{"compound": "pre-reactive complex for the protonolysis reaction SiF4 + N2H4 → SiF3NHNH2 + HF in the gas phase", "system": "singlet", "method": "r2SCAN-D4//ωB97X-D3(BJ)", "remark": "not checked against measurements", "ΔH_298 with respect to the isolated reactants [kJ mol⁻¹]": -50.5}
{"compound": "a 5-atom Ir cluster on α-cristobalite SiO2(101) with 4.9 NH2 per nm²", "system": "unreacted with the surface", "method": "GGA-PBEsol", "remark": "the same calculation in r2SCAN+rVV10 missed its lab check; may include a change of the surface itself; rests on an intact structure that is metastable against reacting with the surface; the surface is metastable, as it has a lower form", "energy of the heaped or upright form less the flat-lying form [eV]": -0.24}